First-principles data

Formula  Case  Theory  Result
Al(dmap)(CH3)2 adsorbed on Al/Cu-terminated η2-CuAl(001) (axes b < c < a)  dmap: 1-dimethylamino-2-propoxide  rev-vdW-DF2  maximum C–C bond distance in the adsorbate 1.54 angstrom; intra-adsorbate Al–O bond length 1.89 angstrom; intra-adsorbate C–O bond length 1.46 angstrom; longest C–N bond in the adsorbed species 1.50 angstrom
Co(Me-amd)2 adsorbed on Si-terminated CoSi2(111) precovered with 6.1 Co per nm²  1.49 nm² cell, Me-amd: N,N'-dimethylacetamidinate  rev-vdW-DF2  maximum C–C bond distance in the adsorbate 1.50 angstrom
Hf(N(CH3)2)2CpN adsorbed on Hf/N-terminated HfN(100)  -  rev-vdW-DF2  maximum C–C bond distance in the adsorbate 1.42 angstrom
cyclo[CH(CH2CH3)CH2CH2CH2CH2]/NiAl(100) adsorption system (Al-terminated surface)  -  rev-vdW-DF2  maximum C–C bond distance in the adsorbate 1.55 angstrom
Rh(C2H4)2(acac) adsorbed on Rh(211) precovered with 4.5 Si per nm²  1.78 nm² cell, acac: acetylacetonate  rev-vdW-DF2  maximum C–C bond distance in the adsorbate 1.52 angstrom; longest Rh–O bond in the adsorbed species 2.31 angstrom; longest C–O bond in the adsorbed species 1.49 angstrom